Computed values

At the DFT-HSE06 level, H4NF (P63mc) (at 6 GPa) shows a calculated smallest direct gap of 8.314 eV.

According to HSE12s, tetragonal GeSi5 (I-4m2) (uniaxially strained by -1% along [110]) has a calculated smallest direct gap of 1.134 eV.

According to DFT-r2SCAN, rhombohedral ordered Ga0.25Sc0.75N (R-3m) has a calculated smallest direct gap of 1.955 eV.

According to DFT-HSE06, orthorhombic Fr2CuAgTiSe4 (C222) (at the lattice parameters of Fr2CuAgTiTe4) has a calculated smallest direct gap of 2.683 eV.

According to DFT-r2SCAN, monoclinic Pb3ZnSTe2Se (Pm) (+2.4% axial strain along [001] at fixed cross-section) has a calculated smallest direct gap of 1.170 eV.

At the GFN1-xTB (tight binding) level, wurtzite carborundum (-0.75% (11-20) biaxial strain) shows a calculated smallest direct gap of 4.252 eV. Measurements on unstrained SiC (3C, F-43m) find a smallest direct gap of 6.0 eV (298 K).

According to DD-r2SCANH, RbLi2InBr5Cl (P1) (at 2 GPa) has a calculated smallest direct gap of 5.926 eV.

According to RS-DDH, monoclinic ordered Zn0.5Cd0.25Hg0.25S0.75Se0.25 (Pm) (+2.4% biaxial strain parallel to (001), zero out-of-plane strain) has a calculated smallest direct gap of 1.498 eV.

At the RS-DDH level, tetragonal Ba4PBiO (I4mm) shows a calculated smallest direct gap of 1.183 eV.

At the DFT-HSE06 level, tetragonal CdAl2O4 (cadmium aluminum oxide) (P-42m) shows a calculated smallest direct gap of 4.206 eV.

At the DD-PBE0+SOC level, monoclinic CaBiSe3 (C2/m) (at the lattice parameters of BaBiSe3) shows a calculated smallest direct gap of 1.241 eV.

At the TM level, tetragonal KInF2Cl2 (P4/mmm) shows a calculated smallest direct gap of 3.813 eV.